Simulation summary

## tetragonal Ti2PtZn(1 1 0) surface (P4mm), 9.1 Å film
MACE-MPA-0 (machine-learned potential) results
surface formation energy: 1.38 J/m^2